1. NiAs-type MnSe (space group P63/mmc): r2SCAN+rVV10 ρ 5.72 g/cm^3, decomposition energy ΔE$_{d}$ (compound minus competing phases) -199 meV/atom, cohesive energy 4.01 eV/atom [experiment: MnSe (Fm-3m): density 5.59 g/cm³, cohesive energy 680 kJ/mol (heats of formation)]
2. SnPd$_{2}$ (space group No. 194): GGA-PBE ρ 10.64 g/cm^3, decomposition energy ΔE$_{d}$ (compound minus competing phases) 25 meV/atom, cohesive energy 4.03 eV/atom, D(E$_{F}$) 0.47 per eV per atom [experiment: SnPd2 (paolovite, Pnma): density 11.08 g/cm³ (calculated from cell, X-ray)]
3. Ag$_{5}$NaAs (space group No. 129): r2SCAN+rVV10 ρ 8.04 g/cm^3, decomposition energy ΔE$_{d}$ (compound minus competing phases) 51 meV/atom, cohesive energy 2.96 eV/atom, D(E$_{F}$) 0.33 per eV per atom
4. HTeO$_{2}$Cl (space group No. 19): r2SCAN+D4 ρ 4.09 g/cm^3, decomposition energy ΔE$_{d}$ (compound minus competing phases) 17 meV/atom
5. Ni2FeGe (space group P4/mmm): r²SCAN ρ 8.84 g/cm^3, cohesive energy 4.60 eV/atom, D(E$_{F}$) 0.343 per eV per atom
6. CdRb$_{2}$SiTe$_{4}$ (space group No. 121): r2SCAN+rVV10 ρ 4.94 g/cm^3, decomposition energy ΔE$_{d}$ (compound minus competing phases) -28 meV/atom, cohesive energy 2.98 eV/atom
7. WVNaO$_{6}$ (space group No. 146), non-spin-polarized: r²SCAN ρ 5.46 g/cm^3, cohesive energy 5.78 eV/atom
8. LuTiO3Cl (space group C2/m): r²SCAN ρ 5.85 g/cm^3, decomposition energy ΔE$_{d}$ (compound minus competing phases) -9 meV/atom
9. WMg$_{2}$Ba$_{2}$Sb$_{2}$O$_{12}$ (space group No. 12): r²SCAN ρ 5.37 g/cm^3, decomposition energy ΔE$_{d}$ (compound minus competing phases) 67 meV/atom, cohesive energy 5.33 eV/atom
10. BiAgLi (space group No. 187): GGA-PBEsol ρ 8.01 g/cm^3, D(E$_{F}$) 0.19 per eV per atom
11. NiAs-type ScTe (space group No. 194): r2SCAN+rVV10 ρ 5.66 g/cm^3, cohesive energy 4.72 eV/atom, D(E$_{F}$) 0.68 per eV per atom [experiment: density 5.65 g/cm³ (hexagonal, 298 K)]
12. Be$_{2}$ZnF$_{6}$ (space group No. 5): r²SCAN ρ 2.96 g/cm^3, decomposition energy ΔE$_{d}$ (compound minus competing phases) 52 meV/atom, cohesive energy 4.74 eV/atom
13. P$_{2}$TeO$_{7}$ (space group No. 4): r2SCAN+rVV10 ρ 3.73 g/cm^3, decomposition energy ΔE$_{d}$ (compound minus competing phases) 11 meV/atom, cohesive energy 4.89 eV/atom
14. Be$_{2}$LiNa$_{3}$F$_{8}$ (space group No. 15): GGA-PBEsol ρ 2.71 g/cm^3
15. ScCdKTe$_{3}$ (space group No. 63): GGA-PBEsol ρ 5.11 g/cm^3
16. Pb$_{4}$AuNi$_{3}$Zr$_{4}$ (space group No. 215): r²SCAN ρ 10.42 g/cm^3, decomposition energy ΔE$_{d}$ (compound minus competing phases) 44 meV/atom, cohesive energy 4.72 eV/atom, D(E$_{F}$) 0.28 per eV per atom
17. A15 SnTa$_{3}$: r²SCAN ρ 14.82 g/cm^3, decomposition energy ΔE$_{d}$ (compound minus competing phases) -80 meV/atom, cohesive energy 6.87 eV/atom, D(E$_{F}$) 1.21 per eV per atom
18. Sn$_{2}$Cs$_{3}$Br$_{9}$ (space group No. 156): r²SCAN ρ 4.24 g/cm^3, decomposition energy ΔE$_{d}$ (compound minus competing phases) 6 meV/atom, cohesive energy 2.88 eV/atom
19. CuZrSi$_{2}$ (space group No. 129): r²SCAN ρ 5.66 g/cm^3, cohesive energy 5.27 eV/atom, D(E$_{F}$) 0.36 per eV per atom
20. sulvanite-type Cu3VTe4 (space group P-43m): r²SCAN ρ 6.06 g/cm^3, decomposition energy ΔE$_{d}$ (compound minus competing phases) -51 meV/atom, cohesive energy 3.48 eV/atom
21. AlPt$_{2}$Tm (space group No. 194): r²SCAN ρ 13.47 g/cm^3, decomposition energy ΔE$_{d}$ (compound minus competing phases) 18 meV/atom, D(E$_{F}$) 0.50 per eV per atom
22. AlP$_{2}$ (space group No. 205): r²SCAN ρ 2.80 g/cm^3, decomposition energy ΔE$_{d}$ (compound minus competing phases) 235 meV/atom, cohesive energy 3.72 eV/atom, D(E$_{F}$) 0.46 per eV per atom
23. MoScC$_{2}$ (space group No. 194): r²SCAN ρ 6.18 g/cm^3, decomposition energy ΔE$_{d}$ (compound minus competing phases) 6 meV/atom, cohesive energy 6.68 eV/atom, D(E$_{F}$) 0.70 per eV per atom
24. LaNi2P2 (space group I4/mmm), no spin: r²SCAN ρ 6.60 g/cm^3, cohesive energy 5.06 eV/atom, D(E$_{F}$) 0.609 per eV per atom